Simulation summary

At the r²SCAN level, an N dangling-bond site backed by two Si with H added, close to the Si3N4/polar-GaN interfaces (amorphous Si3N4 on GaN(0001) (Ga face), interface no. 1, 5.4 Å from the interface into the Si3N4) (remark: one site in one model; this method missed its lab check) shows a N-H bond length (charge state 0) of 1.009 Å, a harmonic N-H stretch wavenumber (charge state 0) of 3560 cm-1, an anharmonic N-H stretch wavenumber (charge state 0) of 3405 cm-1, a harmonic N-D stretch wavenumber (charge state 0) of 2601 cm-1 and an anharmonic N-D stretch wavenumber (charge state 0) of 2518 cm-1.

At the r²SCAN level, Ca on Ga's site with added H near the interface of Al2O3 on GaN(0001) (3.3 Å into the GaN from interface 1, the Ga face, (0001), of GaN against Al2O3) (remark: one site in one model; its depth differs with its charge; this method missed its lab check) shows a N-H bond length (charge state 0) of 1.030 Å, a harmonic N-H stretch wavenumber (charge state 0) of 3213 cm-1, an anharmonic N-H stretch wavenumber (charge state 0) of 3010 cm-1, a harmonic N-D stretch wavenumber (charge state 0) of 2347 cm-1 and an anharmonic N-D stretch wavenumber (charge state 0) of 2239 cm-1.

At the r²SCAN level, the Ge_2O≡Ge• dangling bond with added NH2, near the GeO2/Ge(001) interface (d_int = 0.8 Å (in Ge, from interface #1)) (remark: one site in one model; the passivant also bonds to other atoms; its depth differs with its charge; this method missed its lab check) shows a N-H bond length (charge state 0) of 1.016 Å, a harmonic N-H stretch wavenumber (charge state 0) of 3509 cm-1, an anharmonic N-H stretch wavenumber (charge state 0) of 3366 cm-1, a harmonic N-D stretch wavenumber (charge state 0) of 2564 cm-1 and an anharmonic N-D stretch wavenumber (charge state 0) of 2487 cm-1.

At the r²SCAN level, an O vacancy with added NH near the interface of amorphous La2O3 on amorphous SiO2 (0.5 Å into the amorphous La2O3 from interface 1) (remark: one site in one model; this method missed its lab check) shows a N-H bond length (charge state 0) of 1.020 Å, a harmonic N-H stretch wavenumber (charge state 0) of 3446 cm-1, an anharmonic N-H stretch wavenumber (charge state 0) of 3294 cm-1, a harmonic N-D stretch wavenumber (charge state 0) of 2518 cm-1 and an anharmonic N-D stretch wavenumber (charge state 0) of 2436 cm-1.